We ran r²SCAN on the C-Mg pair (C_O–Mg_Hf) in o-hafnium(IV) oxide [Pca21] (charge state +1, 3-fold coordinated O site, C1 symmetry) and found that its ⟨d(C–O)⟩ over 2 O neighbors of the defect C is 1.408 angstrom and its total spin magnetic moment is 1 Bohr magnetons.
When C on O's site next to Hf on Zr's site in monoclinic ZrO2 [P21/c] (charge +4, at a 3-fold site of O, C1 symmetry) is calculated with r²SCAN (remark: the structure may be metastable in r2SCAN), the ⟨d(C–O)⟩ over 2 O neighbors of the defect C is 1.312 angstrom and the total spin magnetic moment is 0 Bohr magnetons.